Calculated properties

Calculations on Ti₄ZnC₃ (P6₃/mmc, hexagonal) with r²SCAN yield an imaginary part of the interband dielectric function at 0.5 eV of 52, an imaginary part of the interband dielectric function at 0.75 eV of 46, an imaginary part of the interband dielectric function at 1 eV of 42, an imaginary part of the interband dielectric function at 1.25 eV of 28, an imaginary part of the interband dielectric function at 1.5 eV of 16 and an imaginary part of the interband dielectric function at 2 eV of 14. With r²SCAN, we obtain for CaAu₂ (P6/mmm, hexagonal) an imaginary part of the interband dielectric function at 0.5 eV of 11, an imaginary part of the interband dielectric function at 0.75 eV of 2.8, an imaginary part of the interband dielectric function at 1 eV of 1.4, an imaginary part of the interband dielectric function at 1.25 eV of 4.0, an imaginary part of the interband dielectric function at 1.5 eV of 14 and an imaginary part of the interband dielectric function at 2 eV of 9.5. With r²SCAN, we obtain for La₂Au₃InAl₄ (P4̄m2, tetragonal) an imaginary part of the interband dielectric function at 3 eV of 13 and an imaginary part of the interband dielectric function at 5 eV of 7.9. With r²SCAN, we obtain for ScAuZn (Immm) an imaginary part of the interband dielectric function at 0.5 eV of 62, an imaginary part of the interband dielectric function at 0.75 eV of 56, an imaginary part of the interband dielectric function at 1 eV of 34, an imaginary part of the interband dielectric function at 1.25 eV of 20, an imaginary part of the interband dielectric function at 1.5 eV of 17 and an imaginary part of the interband dielectric function at 2 eV of 13. With r²SCAN, we obtain for RuPtAl2 (P4/mmm) an imaginary part of the interband dielectric function at 0.5 eV of 6.7, an imaginary part of the interband dielectric function at 0.75 eV of 10, an imaginary part of the interband dielectric function at 1 eV of 16, an imaginary part of the interband dielectric function at 1.25 eV of 19, an imaginary part of the interband dielectric function at 1.5 eV of 18 and an imaginary part of the interband dielectric function at 2 eV of 18. Calculations on YSc₂Fe (P4/mmm, tetragonal) with r²SCAN yield an imaginary part of the interband dielectric function at 3 eV of 11 and an imaginary part of the interband dielectric function at 5 eV of 5.1. With r²SCAN, we obtain for SrCa₂LaIn₄ (R3̄m, rhombohedral) an imaginary part of the interband dielectric function at 3 eV of 7.5 and an imaginary part of the interband dielectric function at 5 eV of 4.5. With r²SCAN, we obtain for YRu₃B₂ (P6/mmm, hexagonal) an imaginary part of the interband dielectric function at 0.5 eV of 57, an imaginary part of the interband dielectric function at 0.75 eV of 46, an imaginary part of the interband dielectric function at 1 eV of 52, an imaginary part of the interband dielectric function at 1.25 eV of 46, an imaginary part of the interband dielectric function at 1.5 eV of 19 and an imaginary part of the interband dielectric function at 2 eV of 14. Calculations on Ba₃Y₃MgSe₈ (R3̄m, rhombohedral) with r2SCAN+rVV10 yield an imaginary part of the interband dielectric function at 3 eV of 1.1 and an imaginary part of the interband dielectric function at 5 eV of 5.7. Calculations on Y₂B₅ (P2₁/c, monoclinic) with r²SCAN yield an imaginary part of the interband dielectric function at 3 eV of 10 and an imaginary part of the interband dielectric function at 5 eV of 7.1. Calculations on Mg₂Pt₉In (P4/mmm, tetragonal) with r²SCAN yield an imaginary part of the interband dielectric function at 0.5 eV of 60, an imaginary part of the interband dielectric function at 0.75 eV of 35, an imaginary part of the interband dielectric function at 1 eV of 32, an imaginary part of the interband dielectric function at 1.25 eV of 36, an imaginary part of the interband dielectric function at 1.5 eV of 30 and an imaginary part of the interband dielectric function at 2 eV of 33. With r²SCAN, we obtain for RhPdPtSn (F4̄3m, cubic) an imaginary part of the interband dielectric function at 3 eV of 9.9 and an imaginary part of the interband dielectric function at 5 eV of 8.1. With r²SCAN, we obtain for ScRhGa3 (Pm-3m) an imaginary part of the interband dielectric function at 0.5 eV of 83, an imaginary part of the interband dielectric function at 0.75 eV of 37, an imaginary part of the interband dielectric function at 1 eV of 26, an imaginary part of the interband dielectric function at 1.25 eV of 24, an imaginary part of the interband dielectric function at 1.5 eV of 23 and an imaginary part of the interband dielectric function at 2 eV of 22. With r²SCAN, we obtain for CaCu₄ZnGa₂ (R3̄m, rhombohedral) an imaginary part of the interband dielectric function at 0.5 eV of 52, an imaginary part of the interband dielectric function at 0.75 eV of 27, an imaginary part of the interband dielectric function at 1 eV of 32, an imaginary part of the interband dielectric function at 1.25 eV of 30, an imaginary part of the interband dielectric function at 1.5 eV of 23 and an imaginary part of the interband dielectric function at 2 eV of 11. Calculations on CaMg₄Rh₂ (P4₂/mnm, tetragonal) with r²SCAN yield an imaginary part of the interband dielectric function at 0.5 eV of 41, an imaginary part of the interband dielectric function at 0.75 eV of 36, an imaginary part of the interband dielectric function at 1 eV of 41, an imaginary part of the interband dielectric function at 1.25 eV of 28, an imaginary part of the interband dielectric function at 1.5 eV of 22 and an imaginary part of the interband dielectric function at 2 eV of 16. Calculations on SrMg₃Pt (P2₁/m, monoclinic) with r²SCAN yield an imaginary part of the interband dielectric function at 0.5 eV of 103, an imaginary part of the interband dielectric function at 0.75 eV of 60, an imaginary part of the interband dielectric function at 1 eV of 36, an imaginary part of the interband dielectric function at 1.25 eV of 24, an imaginary part of the interband dielectric function at 1.5 eV of 16 and an imaginary part of the interband dielectric function at 2 eV of 11. With r²SCAN, we obtain for NaCl-type gadolinium phosphide an imaginary part of the interband dielectric function at 0.5 eV of 0.92, an imaginary part of the interband dielectric function at 0.75 eV of 8.3, an imaginary part of the interband dielectric function at 1 eV of 11, an imaginary part of the interband dielectric function at 1.25 eV of 11, an imaginary part of the interband dielectric function at 1.5 eV of 11 and an imaginary part of the interband dielectric function at 2 eV of 10. Calculations on YPd₄Al₃ (R3̄m, rhombohedral) with r²SCAN yield an imaginary part of the interband dielectric function at 3 eV of 5.0 and an imaginary part of the interband dielectric function at 5 eV of 6.1. Calculations on La₂Pt₆SiB (I4mm, tetragonal) with r²SCAN yield an imaginary part of the interband dielectric function at 0.5 eV of 21, an imaginary part of the interband dielectric function at 0.75 eV of 23, an imaginary part of the interband dielectric function at 1 eV of 30, an imaginary part of the interband dielectric function at 1.25 eV of 33, an imaginary part of the interband dielectric function at 1.5 eV of 33 and an imaginary part of the interband dielectric function at 2 eV of 22. Calculations on Y₆Mg₂₃Sn (Fm3̄m, cubic) with r²SCAN yield an imaginary part of the interband dielectric function at 3 eV of 8.8 and an imaginary part of the interband dielectric function at 5 eV of 3.0. Calculations on SrAg9Zn3 (C2/m) with r²SCAN yield an imaginary part of the interband dielectric function at 0.5 eV of 95, an imaginary part of the interband dielectric function at 0.75 eV of 54, an imaginary part of the interband dielectric function at 1 eV of 34, an imaginary part of the interband dielectric function at 1.25 eV of 28, an imaginary part of the interband dielectric function at 1.5 eV of 18 and an imaginary part of the interband dielectric function at 2 eV of 9.5. Calculations on Ca₄CuAuN₂ (Amm2, orthorhombic) with r²SCAN yield an imaginary part of the interband dielectric function at 3 eV of 6.4 and an imaginary part of the interband dielectric function at 5 eV of 3.3. Calculations on ScTi₂Pd₉ (P4/mmm, tetragonal) with r²SCAN yield an imaginary part of the interband dielectric function at 3 eV of 30 and an imaginary part of the interband dielectric function at 5 eV of 6.7. With r2SCAN+rVV10, we obtain for Ba₂PtP₂ (C2/m, monoclinic) an imaginary part of the interband dielectric function at 0.5 eV of 14, an imaginary part of the interband dielectric function at 0.75 eV of 12, an imaginary part of the interband dielectric function at 1 eV of 11, an imaginary part of the interband dielectric function at 1.25 eV of 9.8, an imaginary part of the interband dielectric function at 1.5 eV of 15 and an imaginary part of the interband dielectric function at 2 eV of 7.6. Calculations on PdCuAgAu (P4mm, tetragonal) with r²SCAN yield an imaginary part of the interband dielectric function at 0.5 eV of 21, an imaginary part of the interband dielectric function at 0.75 eV of 39, an imaginary part of the interband dielectric function at 1 eV of 29, an imaginary part of the interband dielectric function at 1.25 eV of 23, an imaginary part of the interband dielectric function at 1.5 eV of 18 and an imaginary part of the interband dielectric function at 2 eV of 13. Calculations on Au₂GeP₂ (C2/m, monoclinic) with r²SCAN yield an imaginary part of the interband dielectric function at 3 eV of 15 and an imaginary part of the interband dielectric function at 5 eV of 11. Calculations on Ti2Ru3Sn (P4/mmm) with r²SCAN yield an imaginary part of the interband dielectric function at 3 eV of 30 and an imaginary part of the interband dielectric function at 5 eV of 14. Calculations on Y2InAl2 (P4/mbm) with r²SCAN yield an imaginary part of the interband dielectric function at 3 eV of 14 and an imaginary part of the interband dielectric function at 5 eV of 7.5. With r²SCAN, we obtain for Ba₂Pd₂Au (Immm, orthorhombic) an imaginary part of the interband dielectric function at 3 eV of 9.3 and an imaginary part of the interband dielectric function at 5 eV of 6.5. Calculations on NiTe (R3m) with r²SCAN yield an imaginary part of the interband dielectric function at 0.5 eV of 66, an imaginary part of the interband dielectric function at 0.75 eV of 35, an imaginary part of the interband dielectric function at 1 eV of 28, an imaginary part of the interband dielectric function at 1.25 eV of 31, an imaginary part of the interband dielectric function at 1.5 eV of 25 and an imaginary part of the interband dielectric function at 2 eV of 18. Calculations on VWMoCr (F4̄3m, cubic) with r²SCAN yield an imaginary part of the interband dielectric function at 0.5 eV of 64, an imaginary part of the interband dielectric function at 0.75 eV of 31, an imaginary part of the interband dielectric function at 1 eV of 27, an imaginary part of the interband dielectric function at 1.25 eV of 31, an imaginary part of the interband dielectric function at 1.5 eV of 36 and an imaginary part of the interband dielectric function at 2 eV of 32. With r²SCAN, we obtain for SrAgGa (C2/m) an imaginary part of the interband dielectric function at 3 eV of 7.4 and an imaginary part of the interband dielectric function at 5 eV of 4.5.